Calculated properties

* β-Si3N4(0001) with 6.0 NH2 and 6.0 NH per nm², then modified (NH2 replaced by Br: 0.7 per nm²), recoil ejection of SiBr from the surface, one trajectory at 0 K in a 1.50 nm² cell, SiBr recoiling as a unit along the outward normal with 64.16 eV, with 3 Si-N bonds to the surface and Si 2.30 Å under the highest atom, departing fragment: kicked atoms with clinging ligands, less any broken away: r2SCAN molecular dynamics force pulling the departing fragment back (at 5.05 fs) 7.43 eV/Å, force pulling the departing fragment back (at 10.12 fs) 9.00 eV/Å, force pulling the departing fragment back (at 15.23 fs) 6.16 eV/Å, force pulling the departing fragment back (at 20.34 fs) 4.25 eV/Å, force pulling the departing fragment back (at 25.47 fs) 3.63 eV/Å, force pulling the departing fragment back (at 30.62 fs) 3.77 eV/Å
* fluorinated bixbyite In2O3(111), with 10.1 F per nm², recoil ejection of InF from the surface, outward-normal kick to the whole InF group incl. shared ligands, 2 In-O, 3 In-F and 1 F-In bonds to the surface, In 1.32 Å below the highest atom, 1.78 nm² cell, 0 K, one trajectory, 11.77 eV recoil, departing fragment = kicked atoms plus ligands that stayed on them, minus any that broke away: r2SCAN molecular dynamics force pulling the departing fragment back (at 120.39 fs) 3.44 eV/Å, force pulling the departing fragment back (at 155.01 fs) 1.44 eV/Å, force pulling the departing fragment back (at 189.98 fs) -0.17 eV/Å
* amorphous InGaZnO4 bearing OH, reconstructed and then loaded with 0.9 HCl per square nanometre, recoil ejection of InCl from the surface, one trajectory at 0 K in a 1.16 nm² cell, InCl recoiling as a unit along the outward normal with 10.08 eV, with 5 In-O bonds to the surface and In 1.94 Å under the highest atom, departing fragment: kicked atoms with clinging ligands, less any broken away: r2SCAN molecular dynamics (remark: may be off, as the trajectory didn't conserve energy well; a learned potential made the glass) force pulling the departing fragment back (at 14.8 fs) 3.42 eV/Å, force pulling the departing fragment back (at 29.8 fs) 3.40 eV/Å, force pulling the departing fragment back (at 47.8 fs) 3.38 eV/Å, force pulling the departing fragment back (at 67.3 fs) 3.56 eV/Å, force pulling the departing fragment back (at 94.3 fs) 2.80 eV/Å, force pulling the departing fragment back (at 128.8 fs) 1.46 eV/Å
* reconstructed m-HfO2(001) (initially bare) with 2.8 per nm² of O→2 Br substitutions, recoil ejection of HfBr from the surface, single-trajectory MD, 15.04 eV recoil of the whole HfBr group along the outward surface normal, 3 Hf-O and 1 Hf-Br bonds to the surface, Hf 2.47 Å below the highest atom, 1.06 nm² cell, 0 K, departing fragment including ligands taken along by the kicked atoms and excluding any that broke off: r2SCAN molecular dynamics (remark: may be off, as the trajectory didn't conserve energy well) force pulling the departing fragment back (at 190.48 fs) 3.07 eV/Å
* H/Mo(110) at a coverage of 3.6 atoms/nm², recoil ejection of MoH from the surface, MoH kicked as a unit along the outward surface normal, shared ligands included, 10 Mo-Mo and 2 H-Mo surface bonds, Mo 1.07 Å below the topmost atom, 0.84 nm² supercell, T = 0 K, one 8.011 eV recoil trajectory, fragment taken as the kicked atoms with whatever ligands clung to them, less any lost: r2SCAN molecular dynamics force pulling the departing fragment back (at 143.49 fs) 0.65 eV/Å, force pulling the departing fragment back (at 189.5 fs) 0.12 eV/Å, force pulling the departing fragment back (at 242.23 fs) 0.22 eV/Å